Crystal & Space group & System & Theory & Remark & Workfunction [eV] \\
\hline
tetragonal PtAg(110) surface & P4/nmm, no. 129 & 5.9 Å slab & DFT (r2SCAN) & - & 4.80 \\
Y5P4S & I4/m & (100) surface, 8.8 Å film & HISS & - & 3.23 \\
V3Ga2 & P4/mbm & (100) surface, 9.8 Å film & r²SCAN+SOC & - & 4.40 \\
tetragonal Zr$_2$AgIn(110) surface & P4/mmm, no. 123 & 8.8 Å slab & DFT-PBEsol & - & 3.91 \\
monoclinic Pd$_5$Au$_2$Zn$_2$(010) surface & C2/m, no. 12 & 6.0 Å slab & hybrid DFT (HSE06) & - & 4.80 \\
trigonal Pt$_2$NiCu$_9$(0001) surface & P$\bar{3}$m1, no. 164 & 12.5 Å slab & DFT (LDA) & doubtful: the k-mesh, or the interpolation on it, may be too coarse & 5.29 \\
trigonal BaInGe(11$\bar{2}$0) surface & P3m1, no. 156 & 9.1 Å slab & DFT (r2SCAN) & - & 3.51 \\
Nb$_2$Co$_3$Sn & - & (10$\bar{1}$0)-cut slab, slab thickness of about 9 Å, surface indexed in the ordered cell & BEEF-vdW & - & 4.42 \\
NbRh & - & (001)-cut slab, about 11 Å thick, with zirconium in place of the outermost niobium & DFT-PBEsol & - & 4.09 \\
monoclinic Zr$_5$TiC$_6$(100) surface & C2/m, no. 12 & 20.8 Å slab & r²SCAN+SOC & doubtful & 4.01 \\
MgYPdAu & - & (110)-cut slab, about 12 Å thick, with silver in place of the outermost gold & rev-vdW-DF2 & - & 3.61 \\
tetragonal magnesium silicide(100) surface & P4/nmm, no. 129 & 10.3 Å slab & mBEEF & - & 3.94 \\
tetragonal HfCoGe$_2$(101) surface & P4/nmm, no. 129 & 10.4 Å slab & GAM & - & 4.50 \\
orthorhombic YGe$_3$(110) surface & Cmcm, no. 63 & 3.9 Å slab & DFT (r2SCAN) & - & 3.31 \\
cubic V$_3$Mn(110) surface & Fm$\bar{3}$m, no. 225 & 8.2 Å slab & DFT-PBEsol & - & 4.77 \\
Co2ZnSn4 & R-3m & (10-11) surface, 10.8 Å film & rev-vdW-DF2 & - & 4.53 \\
monoclinic Ti$_2$VSe$_6$ & C2/m, no. 12 & nanosheet, 2-layer-thick film & r²SCAN+D3(BJ) & - & 5.77 \\
SrRhCoAs2 & I-4m2 & (100) surface, 5.9 Å film & hybrid DFT (HSE06) & - & 4.11 \\
tetragonal Sc$_3$AuAl$_2$(110) surface & P4/mmm, no. 123 & 12.0 Å slab & AM05 & - & 3.47 \\
Ti3Ru & Cmcm & (010) surface, 17.7 Å film & DFT (r2SCAN) & - & 4.14 \\
Nb3IrPt2 & P4/mmm & (101) surface, 10.9 Å film & DFT-PBEsol & - & 4.57 \\
MnAl2 & Fddd & (010) surface, 3.9 Å film & DFT-PBEsol & - & 4.70 \\
rhombohedral Hf$_3$ZrC$_2$N$_2$(11$\bar{2}$0) surface & R3m, no. 160 & 8.1 Å slab & DFT (r2SCAN) & - & 3.06 \\
tetragonal ordered Sr$_{0.5}$Ca$_{2.5}$Mg$_2$(110) surface & P4/mmm, no. 123 & 8.4 Å slab & hybrid DFT (HSE06) & - & 2.96 \\